DFT results

We ran DFT (r2SCAN) on Zr<sub>5</sub>Sn<sub>3</sub> [#193] and found that its ratio of absorption cross-section to particle volume for a small sphere suspended in water at wavelengths of 400 to 700 nm is 16 μm²/μm³ and its ratio of absorption cross-section to particle volume for a small sphere suspended in water at wavelengths of 700 to 1350 nm is 4.6 μm²/μm³.
We ran r2SCAN+rVV10 shifted to the HSE06 gap on RbLi2InCl6 [R-3] and found that its RI (long-wavelength limit) is 1.64, its optical dielectric constant is 2.70, its n at 589 nm is 1.66, its birefringence in the long-wavelength limit is 0.010, its Δn at 589 nm is 0.012 and its Abbe number V<sub>d</sub> is 42.
We ran DFT (r2SCAN) on CoPtSi<sub>4</sub> [#166] and found that its cobalt 3d density of states at the Fermi energy per eV per cobalt atom is 0.19, its platinum 5d density of states at the Fermi energy per eV per platinum atom is 0.083 and its silicon 3p density of states at the Fermi energy per eV per silicon atom is 0.13.
We ran DFT (r2SCAN) on Y<sub>8</sub>GaP<sub>3</sub>Se<sub>4</sub> [#166] and found that its mean atomic volume is 24 A^3/atom.